Calculated properties

B$_{2}$H$_{6}$ on β-Si$_{3}$N$_{4}$(0001) with 6.0 F and 6.0 NH per nm² (adsorbed without dissociation, 0.67/nm²) was studied in RPBE-D3//r2SCAN+rVV10 (remark: not checked against measurements), where its adsorption energy (negative if bound) equals -0.28 eV. Within ωB97M-V//ωB97X-D3(BJ), the gas-phase dissociative ionization e⁻ + NbMe4 → NbMe3 + CH3⁺ + 2 e⁻ (remark: not checked against measurements) is found to have a 0 K thermochemical threshold energy of 12.65 eV. Within a collision-limit estimate on ωB97M-V//PBE0-D3(BJ) with Lindemann falloff, the gas-phase reaction Al(CH3O)Cl2 → Al(CH3O)Cl + Cl (remark: not checked against measurements) is found to have a log10 of the upper limit to the rate constant in s⁻¹ at 300 °C in 100 Pa of N$_{2}$ of -28.4. Within harmonic transition-state theory on optB88-vdW//rev-vdW-DF2, the reaction cyclo[C(CH2CH3)(SiH3)CHCHCHCH]* → (EtCp)* + SiH3* on Si-terminated CoSi2(111) (remark: the same calculation in rev-vdW-DF2 missed its lab check on barriers) is found to have a log10 k$_{fwd}$ (s⁻¹) at 200 °C of 3.8, a log10 k$_{fwd}$ (s⁻¹) at 300 °C of 5.3, a log10 k$_{fwd}$ (s⁻¹) at 400 °C of 6.3, a log10 of the reverse rate constant in s⁻¹ at 300 °C, per site at unit coverages of -2.2 and a base-10 logarithm of the reactive sticking coefficient at 300 °C of -6.0. Within a collision-limit estimate on ωB97M-V//PBE0-D3(BJ) with Lindemann falloff, the gas-phase reaction AlBr2Cl → AlBrCl + Br (remark: not checked against measurements) is found to have a log10 of the upper limit to the rate constant in s⁻¹ at 300 °C in 100 Pa of N$_{2}$ of -23.3. tetragonal (P42/nmc) Hf0.5Zr0.5O2 with La on 12.5% of the cation sites and compensating vacancies on 3.12% of the O sites (clamped to the polar phase's (001) plane at 0% biaxial strain, in its own lowest orientation, one quasi-random Hf14Zr14La4O62 cell) was studied in r2SCAN meta-GGA (remark: not checked against measurements; the tetragonal cell is distorted, and is tetragonal only on average), where its min(a$_{pc}$, b$_{pc}$, c$_{pc}$) equals 5.125 angstrom, its intermediate pseudocubic lattice parameter equals 5.167 angstrom and its length of the longest pseudocubic cell edge equals 5.308 angstrom. Within DD-PBE0, interstitial O in amorphous In-Ga-Zn oxide (In:Ga:Zn = 2:1:1) (at a site where it rests at charge 0 as a peroxide ion, with O bonded to Ga at 2.05 Å, In at 2.49 Å, In at 2.60 Å, and O bonded to In at 2.15 Å, In at 2.21 Å, Fermi level at the conduction band minimum, against ½O2) (remark: a learned potential made the glass; not checked against measurements, and a related check on crystals missed; one site in one model) is found to have a formation energy in charge state -2 of -1.44 eV. Within r2SCAN+rVV10, AlCl3 adsorbate on the clean (10-10) surface of ruthenium (coverage 1.09 per nm², intact) is found to have a deformation energy of the substrate of 0.17 eV, a ΔE$_{def}$ of the adsorbate of 1.51 eV, an adsorbate-surface interaction energy E$_{int}$ at the adsorbed geometry of -5.34 eV, a nonlocal vdW term of the adsorption energy of -0.61 eV, a ΔZPE of adsorption of 0.01 eV and a highest harmonic wavenumber of the adsorbate of 412 1/cm. Within HISS, an As-for-O substitution in monoclinic Ga$_{2}$O$_{3}$ (O site with 3 Ga ligands, mean bond length 1.91 Å, net spin moment 1 μB when the charge is +2 and 0 μB when it is +1, metastable geometry at charge +1) (remark: one charge is never the lowest (negative U); the host also self-traps holes; such barriers missed their lab check, and real ones can be far lower) is found to have a classical barrier for hole capture at charge state +1 (configuration-coordinate diagram) of 0.60 eV and a Marcus barrier for hole capture in charge state +1 of 0.51 eV. A defect pair of a Sn-for-Hf substitution and an interstitial N atom in baddeleyite-type HfO$_{2}$ (charge -1, at a 3-fold site of O, C1 symmetry, atom: the defect's N, with 1 O, 1 Sn and 2 Hf as neighbours) was studied in r2SCAN meta-GGA, where its ω$_{E}$ (stiffest axis, all other atoms clamped) equals 826 1/cm, its Einstein wavenumber along the intermediate principal axis (all other atoms fixed) equals 607 1/cm and its Einstein wavenumber along the softest principal axis (all other atoms fixed) equals 496 1/cm. Within a collision-limit estimate on CCSD(T)//PBE0-D3(BJ), the gas-phase reaction TaBr → Ta + Br (remark: not checked against measurements; spin-orbit coupling is treated only roughly; a ground state's spin is unsure) is found to have a maximum possible log10 k∞ at 200 °C, k∞ in s⁻¹ of -22.4, a maximum possible log10 k∞ at 300 °C, k∞ in s⁻¹ of -16.0 and a maximum possible log10 k∞ at 400 °C, k∞ in s⁻¹ of -11.4. Within r2SCAN+rVV10, one In atom on free-standing graphene with a divacancy whose 4 rim atoms each carry one H (where it lands) (remark: the spin state depends on the k-mesh) is found to have a Hirshfeld magnetic moment of In of 0.14 μ_B and a total spin moment M$_{tot}$ of 1 μ_B.